Q: What does GGA-PBEsol give for KSrCO3F(11-20) surface (space group P-6m2) (5.2 Å film)?
A: The ionization energy is 5.31 eV.

Task: estimate the GGA-PBE result for GeSi5(11-20) surface (space group P3m1) (7.8 Å film, hydrogen-capped).
Answer: ionization energy 4.73 eV